HISS gives a (110)-oriented tetragonal Sc$_4$RuPd$_3$ surface in P4/mmm, tetragonal (4.5 Å thick film) (remark: doubtful) a density of electronic states g(E) within roughly 0.2 eV on either side of the Fermi level of 0.613 states/eV per atom.
PBEsol predicts that a (101)-oriented tetragonal Mg$_4$Y$_5$Zn surface in P4/mmm, tetragonal (10.8 Å thick film) has a density of electronic states g(E) within roughly 0.2 eV on either side of the Fermi level of 1.206 states/eV per atom.
PBEsol gives a (0001) thin film of Sc$_3$Rh$_2$ (slab thickness of about 11 Å) a density of electronic states g(E) within roughly 0.2 eV on either side of the Fermi level of 0.782 states/eV per atom.
HSE06 predicts that a (110)-oriented tetragonal Mg$_3$HfAu$_4$ surface in P4/mmm, tetragonal (4.6 Å thick film) (remark: doubtful) has a density of electronic states g(E) within roughly 0.2 eV on either side of the Fermi level of 0.578 states/eV per atom.
TASK gives a (010)-oriented orthorhombic YIrSi surface in Pnma, orthorhombic (6.3 Å thick film) a density of electronic states g(E) within roughly 0.2 eV on either side of the Fermi level of 0.491 states/eV per atom.
r2SCAN gives a (100)-oriented monoclinic Sr$_2$Pd$_2$Bi$_3$ surface in C2/m, monoclinic (15.9 Å thick film) a density of electronic states g(E) within roughly 0.2 eV on either side of the Fermi level of 0.334 states/eV per atom.
vdW-DF3-opt1 gives orthorhombic Ag$_2$In$_3$Bi in Fmm2, orthorhombic a density of electronic states g(E) within roughly 0.2 eV on either side of the Fermi level of 0.439 states/eV per atom.
SG4 gives a (110)-oriented monoclinic Zr$_3$InC surface in C2/m, monoclinic (8.4 Å thick film) a density of electronic states g(E) within roughly 0.2 eV on either side of the Fermi level of 0.833 states/eV per atom.
TM gives tetragonal LaHfRh$_2$ in P4/mmm, tetragonal a density of electronic states g(E) within roughly 0.2 eV on either side of the Fermi level of 0.837 states/eV per atom and an average band velocity magnitude at E$_F$ of 3.179 10⁵ m/s.
HSE06 gives a (001)-oriented monoclinic Pd$_8$AuIn$_2$ surface in C2/m, monoclinic (6.0 Å thick film) a density of electronic states g(E) within roughly 0.2 eV on either side of the Fermi level of 0.478 states/eV per atom.
r2SCAN predicts that tetragonal IrRhNi$_2$ in I$\bar{4}$m2, tetragonal has a density of electronic states g(E) within roughly 0.2 eV on either side of the Fermi level of 1.248 states/eV per atom and an average band velocity magnitude at E$_F$ of 3.055 10⁵ m/s.
PBEsol predicts that a (100)-oriented orthorhombic Pd$_3$Te$_2$ surface in Cmcm, orthorhombic (5.8 Å thick film) has a density of electronic states g(E) within roughly 0.2 eV on either side of the Fermi level of 0.477 states/eV per atom.
vdW-DF-cx gives a (010) thin film of Hf$_3$Pt$_2$PdZnIn$_2$ (~13 Å thick ({10-10} of the parent hexagonal lattice), outermost In replaced by Tl) a density of electronic states g(E) within roughly 0.2 eV on either side of the Fermi level of 0.667 states/eV per atom.
r2SCAN+SOC predicts that a (100)-oriented monoclinic TaMo surface in C2/m, monoclinic (15.9 Å thick film) (remark: doubtful) has a density of electronic states g(E) within roughly 0.2 eV on either side of the Fermi level of 0.654 states/eV per atom.
LDA predicts that a (110)-oriented orthorhombic MoPd$_2$ surface in Cmcm, orthorhombic (8.3 Å thick film) has a density of electronic states g(E) within roughly 0.2 eV on either side of the Fermi level of 1.094 states/eV per atom.
PBEsol predicts that a (100)-oriented orthorhombic SrMg$_4$Ga$_2$ surface in Cmmm, orthorhombic (6.8 Å thick film) has a density of electronic states g(E) within roughly 0.2 eV on either side of the Fermi level of 0.806 states/eV per atom.
r2SCAN predicts that a (010)-oriented monoclinic Au$_2$Ag$_7$Ga$_2$ surface in C2/m, monoclinic (8.0 Å thick film) (remark: doubtful) has a density of electronic states g(E) within roughly 0.2 eV on either side of the Fermi level of 0.343 states/eV per atom.
vdW-DF-cx gives a (001) thin film of Rh$_2$Ni$_3$ (≈13-Å-thick layer, film plane {110} in the underlying cubic frame) a density of electronic states g(E) within roughly 0.2 eV on either side of the Fermi level of 2.032 states/eV per atom, a spin polarization near E$_F$ of -23.89 % and a largest atomic spin magnetic moment of 0.612 μ_B.
HSE06 gives the (110) surface of Ag4Sn in I4/m (4.6 Å film) (remark: doubtful) a density of electronic states g(E) within roughly 0.2 eV on either side of the Fermi level of 0.361 states/eV per atom.
PBEsol gives the (100) surface of LaRhNiSi2 in P4/nmm (8.2 Å film) a density of electronic states g(E) within roughly 0.2 eV on either side of the Fermi level of 0.676 states/eV per atom.
HSE06 predicts that a (110)-oriented cubic TaRhCoZn surface in F$\bar{4}$3m, cubic (8.5 Å thick film) has a density of electronic states g(E) within roughly 0.2 eV on either side of the Fermi level of 0.343 states/eV per atom, a spin polarization near E$_F$ of 14.37 % and a largest atomic spin magnetic moment of 1.642 μ_B.
r2SCAN predicts that the (100) surface of Ta8Ru in I4/mmm (9.7 Å film) has a density of electronic states g(E) within roughly 0.2 eV on either side of the Fermi level of 0.870 states/eV per atom.
r2SCAN+SOC gives a (11$\bar{2}$0)-oriented rhombohedral HfTa$_2$Nb$_2$ surface in R$\bar{3}$m, rhombohedral (11.7 Å thick film) a density of electronic states g(E) within roughly 0.2 eV on either side of the Fermi level of 1.398 states/eV per atom.
PBEsol predicts that Ti4Nb4Rh in I4/mmm has a density of electronic states g(E) within roughly 0.2 eV on either side of the Fermi level of 1.478 states/eV per atom.